## NaInW2O8 (P2/c)
r2SCAN+rVV10 results
formation energy: -2.30 eV atom⁻¹

## monoclinic Au7 Cu5 (C2/m, No. 12)
r²SCAN results
formation energy: -0.02 eV atom⁻¹

## Zn15SnTa8N24 (P1)
r2SCANh results
formation energy: -0.64 eV atom⁻¹

## Sc2TaC3 (Immm)
r²SCAN results
formation energy: -0.68 eV atom⁻¹

## antiperovskite Ca3SnO (Pm-3m, No. 221)
r2SCAN+rVV10 results
formation energy: -1.85 eV atom⁻¹

## SiO2 (P6222)
r²SCAN results
formation energy: -3.01 eV atom⁻¹
lab value: SiO2 (alpha quartz, P3121): formation enthalpy = -910.94 kJ/mol

## trigonal ordered KTe0.5S1.5 (P-3, No. 147)
r2SCAN+rVV10 results
formation energy: -0.86 eV atom⁻¹

## Ag8Hg3RhGe4Te8S8 (P1)
r²SCAN results
formation energy: -0.17 eV atom⁻¹